First-principles data

[optB88-vdW//r2SCAN+rVV10] clean TiN (100) facet, reaction [CH3S]* + Mo(CO)6 → [CH3S]Mo(CO)5* + CO at a full inhibitor layer of methanethiol (bound by MeSH → CH3S* + ½ H2; 6.2 per nm²), surface cell area 1.78 nm² (remark: not checked against measurements): reaction energy (from the separated reactants to the adsorbed products) = 0.44 eV, reaction energy (from the separated reactants to the separated products) = 0.46 eV
[r2SCAN+rVV10] clean Ru(0001) surface, reaction MoO2Cl2 → MoO2Cl* + Cl* at a full inhibitor layer of butanal (bound by butanal → C4H7O* + ½ H2; 3.8 per nm²), surface cell area 1.57 nm² (remark: not checked against measurements): reaction energy (from the separated reactants to the adsorbed products) = -1.47 eV
[rev-vdW-DF2//r2SCAN+rVV10] a-HfO2 with a surface OH coverage of 6.7 per nm², reaction O-H* + Mo(NtBu)2(NMe2)2 → O-Mo(NtBu)2(NMe2)* + HNMe2 (Mo(NtBu)2(NMe2)2 = bis(tert-butylimido)bis(dimethylamido)molybdenum), surface cell area 2.39 nm² (remark: not checked against measurements; one patch of a glass that a learned potential made): reaction energy (from the separated reactants to the adsorbed products) = -1.91 eV, reaction energy (from the separated reactants to the separated products) = -1.09 eV, desorption energy of the gaseous product = 0.82 eV
[optB88-vdW//r2SCAN+rVV10] bare W(110), reaction [C6H5N]H* + HfCl4 → [C6H5N]HfCl3* + HCl at a full inhibitor layer of aniline (bound by aniline → C6H6N* + ½ H2; 2.7 per nm²), less one molecule per cell,, 1.48 nm² cell (remark: not checked against measurements): reaction energy (from the separated reactants to the separated products) = -0.81 eV
[rev-vdW-DF2//r2SCAN+rVV10] clean Cu(111) surface, reaction [C3H2N2]H* + Ru(EtCp)2 → [C3H2N2]Ru(EtCp)* + EtCpH (Ru(EtCp)2 = bis(ethylcyclopentadienyl)ruthenium) at a full inhibitor layer of imidazole (bound by imidazole → C3H3N2* + ½ H2; 6.1 per nm²), less one molecule per cell,, surface cell area 1.48 nm² (remark: not checked against measurements; a spectator ligand has slipped on or left its metal): reaction energy (from the separated reactants to the adsorbed products) = 3.09 eV
[r2SCAN+rVV10] methyl-functionalized amorphous SiO2 (model of SiOCH) with 2.8 Si-CH3/nm² and 1.4 OH/nm², reaction Ru(tmm)(CO)3 → Ru(tmm)(CO)2* + CO (Ru(tmm)(CO)3 = tricarbonyl(trimethylenemethane)ruthenium) at a full inhibitor layer of (tert-butyl)(dimethylamino)dimethylsilane (bound by SiMe2(tBu)(NMe2) + H* → SiC6H15* + C2H7N; 0.7 per nm²), surface cell area 1.45 nm² (remark: not checked against measurements; one patch of a glass that a learned potential made; the slab may have a lower form): reaction energy (from the separated reactants to the separated products) = 1.36 eV